Simulation summary

ordered Ba0.75Sr0.25InP in I4mm, tetragonal
functional: DFT-r2SCAN
volume: 32.3 Å³ per atom

Mn2FeCo in R3m, rhombohedral, (11-20) surface plane, 4.9 Å film
functional: DFT-r2SCAN
remark: doubtful
E_vac − E_F: 3.93 eV

PbSnSTe in P21/m, monoclinic, (0 1 0) surface plane, 6.5 Å film
functional: DFT-r2SCAN
E_vac − E_VBM: 4.57 eV

ordered Nb2Se0.25S0.75 in I4mm, tetragonal
functional: rVV10
volume: 18.5 Å³ per atom

V2W in Fd-3m, neutral V-on-W antisite, 24-atom cell
functional: rev-vdW-DF2
density of states within about 0.4 eV of the Fermi energy: 0.627 states/eV per atom

Sr2Au in Pnnm, orthorhombic
functional: DFT-PBEsol
volume: 39.8 Å³ per atom

lanthanum indate in P21/m, monoclinic, (0 1 0) surface plane, 8.2 Å film
functional: r²SCAN+SOC
E_vac − E_VBM: 5.45 eV

In4GaAs5 in I-4
functional: PET-MAD-S 1.6 (machine-learned potential)
volume: 27.2 Å³ per atom

NbPd5Ag2 in I4/mmm, tetragonal, Pd-site Pt (next to 4 Ag, 2 Nb and 6 Pd), 1 in 20
functional: DFT-PBEsol
remark: doubtful: it relaxed to a cell whose proportions differ from the given one's by over 8%
substitution energy E_sub: -0.16 eV

Mg2NF in I41/amd, (110) surface, 7.4 Å film
functional: DFT-HSE06
electron affinity (EA): 3.03 eV

Ba3OS2 in P-3m1, trigonal, neutral native O interstitial, 24-atom cell, from the pure elements
functional: DFT-HSE06
remark: doubtful: it includes the strain energy of another functional's geometry
defect formation energy: -0.92 eV

Y8BTe4S3 in R-3m, rhombohedral, neutral vacant Y site (3-fold site), 32-atom cell
functional: DFT-HSE06
density of states within about 0.4 eV of the Fermi energy: 0.293 states/eV per atom

ordered ZnSe0.4Te0.6 in Imm2, orthorhombic, (1 0 0) surface plane, 8.3 Å film
functional: DFT-r2SCAN
E_vac − E_VBM: 5.65 eV

HfRh2Zn in Fm-3m, neutral Rh-on-Hf antisite, 32-atom cell, from the pure elements
functional: DFT-HSE06
remark: doubtful: it includes the strain energy of another functional's geometry
defect formation energy: 3.45 eV

Ca2RuGa3 in P63/mmc, hexagonal
functional: PET-OMAD-S (machine-learned potential)
lowest zone-center optical phonon frequency (negative if imaginary): 99.75 1/cm

Ti2AlC MAX phase, Al-site Ru, 1 in 8
functional: DFT-PBEsol
substitution energy E_sub: 1.56 eV

W7Cr6 in R-3m, rhombohedral
functional: DFT-r2SCAN
density of states within about 0.4 eV of the Fermi energy: 0.950 states/eV per atom

Ru3CoNiAl5 in P4mm, (110) surface, 8.3 Å film
functional: DFT-PBEsol
theoretical energy band gap: 0.00 eV

IrCu, slab cut parallel to the (110) plane, about 8 Å thick ({110} on the underlying tetragonal axes), with Ag for the outermost Cu
functional: BEEF-vdW
density of states within about 0.2 eV of the Fermi energy: 1.084 states/eV per atom

ordered Cs0.25Rb0.75AuO in Imm2, orthorhombic
functional: DFT (LDA)
theoretical energy band gap: 1.26 eV

YAgSi in Pnma, (100) surface, 14.1 Å film
functional: HSEsol
remark: doubtful: it includes the strain energy of another functional's geometry
surface formation energy: 1.62 J/m2

VPd6Cu5 in Cmmm, orthorhombic, (0 1 0) surface plane, 11.7 Å film
functional: DFT-PBEsol
surface formation energy: 1.79 J/m2

ordered Ta0.25Nb0.75AsSe in C2, monoclinic
functional: PET-OMat-S (machine-learned potential)
arithmetic mean of the Voigt and Reuss shear moduli: 52.71 GPa
E_Hill: 135.3 GPa
highest Γ-point phonon frequency of the simulation cell: 292.5 1/cm
Poisson's ratio (Voigt–Reuss–Hill average): 0.284
polycrystalline longitudinal sound velocity: 4.731 km/s
transverse elastic wave velocity in the polycrystal: 2.600 km/s

NaFeAlH6 in P312, trigonal, neutral F at an interstitial site, 72-atom cell, from the pure elements
functional: DFT (LDA)
remark: doubtful: it includes the strain energy of another functional's geometry
defect formation energy: -3.80 eV

CaIrO4 in P21/c, (010) surface, 10.3 Å film
functional: DFT-r2SCAN
remark: doubtful
largest local magnetic moment (spin contribution): 0.808 μB
density of states within about 0.2 eV of the Fermi energy: 0.619 states/eV per atom
spin polarisation near the Fermi level: -4.26 %

ordered BaMg1.5Zn0.5 in R-3m, rhombohedral
functional: DFT-r2SCAN
cell parameter a: 6.412 angstrom
unit cell dimension c: 16.02 angstrom

ordered In0.25Al0.625Ga0.125Sb0.25As0.75 in Fmm2, orthorhombic
functional: DFT (LDA)
remark: doubtful: it includes the strain energy of another functional's geometry
mixing enthalpy with respect to Pmm2 InAl3SbAs3 and Pmm2 InGa3SbAs3: -2.473 meV/atom

Sc2Zr3Zn2 in R3m, rhombohedral, (11-20) surface plane, 4.8 Å film
functional: DFT-PBEsol
surface formation energy: 1.51 J/m2

scheelite-type scandium vanadate, (1 0 1) surface plane, 8.8 Å film
functional: HISS
remark: doubtful: it includes the strain energy of another functional's geometry
surface formation energy: 0.88 J/m2

Hf3CoGe2 in Pnma, orthorhombic
functional: r²SCAN+rVV10
E_f: -0.66 eV per atom

HfZrRuRh in F-43m, (110) surface, 9.1 Å film
functional: DFT-r2SCAN
theoretical energy band gap: 0.00 eV

ordered Ba0.75Ca0.25Se in Cmmm, orthorhombic
functional: PET-MAD-S 1.6 (machine-learned potential)
bulk modulus B_0: 42 GPa